We ran PBE+D3 on 1T-PtS2 (P-3m1) (remark: the same as without the splitting, since it is a metal in PBE+D3) and found that its NAC-corrected ω_max at Γ is 331 cm-1.
When orthorhombic NdGaO₃ is calculated with r²SCAN, harmonic, the NAC-corrected ω_max at Γ is 695 cm-1.
We ran revTPSS on rock-salt CrN (Fm-3m) (remark: the same as without the splitting, since it is a metal in revTPSS) and found that its NAC-corrected ω_max at Γ is 556 cm-1.
When scheelite-type BaWO₄ is calculated with revPBE+D3, the NAC-corrected ω_max at Γ is 909 cm-1.
When rock-salt NbC (Fm-3m) is calculated with r²SCAN+D3 (remark: the same as without the splitting, since it is a metal in r²SCAN+D3), the NAC-corrected ω_max at Γ is 522 cm-1.
We ran DFT-PBEsol on zinc-blende GaP (F-43m) and found that its NAC-corrected ω_max at Γ is 389 cm-1 and its longitudinal optical phonon frequency at the Γ point is 389 cm-1. In experiments on GaP (F-43m), the zone-centre LO phonon is 403 cm⁻¹ (300 K, Raman).
We ran vdW-DF-cx on WTe2 (Pmn21) (remark: the same as without the splitting, since it is a metal in vdW-DF-cx) and found that its NAC-corrected ω_max at Γ is 234 cm-1.
When zincochromite (ZnCr₂O₄) is calculated with PBE0, the NAC-corrected ω_max at Γ is 723 cm-1.
We ran r²SCAN0 on rock-salt MgS and found that its NAC-corrected ω_max at Γ is 417 cm-1 and its longitudinal optical phonon frequency at the Γ point is 417 cm-1. Experiment gives it a zone-centre LO phonon of 430 cm⁻¹ (NaCl type).
We ran DFT-HSE06 on zinc-blende GaN and found that its NAC-corrected ω_max at Γ is 749 cm-1 and its longitudinal optical phonon frequency at the Γ point is 749 cm-1. Experimentally, it has a zone-centre LO phonon of 740 cm⁻¹ (zincblende, 298 K, Raman).
We ran r²SCAN+U, with HSE06's ε∞ on NiO (nickel oxide) (Fm3̄m) and found that its NAC-corrected ω_max at Γ is 593 cm-1 and its longitudinal optical phonon frequency at the Γ point is 593 cm-1. As measured, NiO (Fm-3m) has a zone-centre LO phonon of 577 cm⁻¹ (298 K, neutron scattering).
We ran r²SCAN0 on ZrSiS (P4/nmm) (remark: the same as without the splitting, since it is a metal in r²SCAN0) and found that its NAC-corrected ω_max at Γ is 352 cm-1.
We ran PBE+D3 on Li₃NiCoMnO₆ (C2) and found that its NAC-corrected ω_max at Γ is 630 cm-1.
We ran AM05 on rock-salt EuS (Fm3̄m) (remark: the same as without the splitting, since it is a metal in AM05) and found that its NAC-corrected ω_max at Γ is 216 cm-1. Measurements on it find a zone-centre LO phonon of 278 cm⁻¹ (cubic, 2 K, IR measurement).
We ran HSE06+D3 on Na₂Ti₃O₇ (sodium titanium oxide) (P2₁/m) and found that its NAC-corrected ω_max at Γ is 1007 cm-1.
When tetragonal BiOCl (P4/nmm) is calculated with DFT-HSE06, the NAC-corrected ω_max at Γ is 554 cm-1.
When ZnAl2O4 spinel (Fd-3m) is calculated with B3LYP, the NAC-corrected ω_max at Γ is 824 cm-1.
We ran DFT-r2SCAN on monoclinic Ga2S3 (Cc) and found that its NAC-corrected ω_max at Γ is 432 cm-1. When Ga2S3 (γ, F-43m) is measured, the zone-centre LO phonon is 10.8 THz (298 K, infrared reflectivity).
We ran PBE0 on delafossite CuInO₂ and found that its NAC-corrected ω_max at Γ is 724 cm-1.
We ran BLYP on K3GdF6 (P21/c) and found that its NAC-corrected ω_max at Γ is 430 cm-1.
We ran revPBE on tetragonal LiYF₄ and found that its NAC-corrected ω_max at Γ is 528 cm-1.
When PtSe2 (P-3m1) is calculated with OFR2 (remark: the same as without the splitting, since it is a metal in OFR2), the NAC-corrected ω_max at Γ is 224 cm-1.
We ran PBE0 on K₃SbS₄ (Cmc2₁) and found that its NAC-corrected ω_max at Γ is 401 cm-1.
When 1T-VSe₂ is calculated with SCAN (remark: the same as without the splitting, since it is a metal in SCAN), the NAC-corrected ω_max at Γ is 314 cm-1.